According to DD-r²SCANH with spin-orbit coupling, ZnC4O4 (I-4) has a calculated band gap of 5.34 eV.
According to HSE06 with spin-orbit coupling, AgBiSnS3 (Pmn21) has an Eg (HSE06+SOC) of 1.02 eV, a HSE06 spin-splitting energy ΔE at the VBM of 5 meV, a HSE06 Rashba coefficient αR at the VBM of 0.14 eV Å, a HSE06 VB-edge uniaxial spin fraction of 90 %, an overall uniaxial spin fraction at the valence band maximum in HSE06 of 90 % and a HSE06 spin-splitting energy ΔE at the CBM of 201 meV.
At the r²SCAN+rVV10 level, KScTe2 (#166) shows a ρ of 4.41 g/cm^3, a formation energy with respect to competing phases of -85 meV per atom and a cohesive energy of the solid of 4.02 eV atom⁻¹.
At the r²SCAN+rVV10 level, Zr5Ti9S28 (#10) shows a total magnetic moment per atom of 0.00 μ_B/atom.
At the DFT (r2SCAN) level, Li5Si3B5O16 (#81) shows a ρ of 2.80 g/cm^3, a formation energy with respect to competing phases of 28 meV per atom and a cohesive energy of the solid of 6.08 eV atom⁻¹.
At the DD-r²SCANH with spin-orbit coupling level, TlSCN (thallium thiocyanate) (#57) shows a calculated band gap of 3.19 eV.
At the phonons alone in PBEsol, at 300 K level, LiLaBi2 (P4/nmm) shows an electron MFP at room temperature of 8.7 nm.
According to r²SCAN+rVV10, KBa2Pt3Sb3 (P63/mcm) has a mean atomic volume of 29.2 Å³/atom.
According to hybrid DFT (HSE06), TlICl (#14) has a calculated minimum direct energy gap of 2.52 eV.
According to PBEsol, from the optical spectrum, LiCuGa (#194) (wavelength: 250, thickness: 10) has an intraband plasma energy ħω_p of 7.42 eV.
At the r²SCAN+rVV10 level, YCuCdP2 (P21/m) shows a total magnetic moment per atom of 0.00 μ_B/atom.
According to r²SCAN with independent particles and HSE06's gap, where absorption reaches 1 per μm, RbBr3 (rubidium tribromide) (#58) (remark: by direct transitions alone, 0.19 eV above the indirect gap) has an E(α = 1 μm⁻¹) of 3.56 eV.
According to DFT-PBE, Fe3Pd (#225) has a formation energy per atom of 0.08 eV atom⁻¹.
At the r²SCAN+rVV10 level, IrI2Cl (#2) shows a mean atomic volume of 29.4 Å³/atom.
According to r²SCAN+rVV10, TaNbTe2I2 (#8) has a calculated band gap of 0.00 eV.
At the DFT (r2SCAN) level, CaTe3 (#229) shows a total magnetic moment per atom of 0.00 μ_B/atom.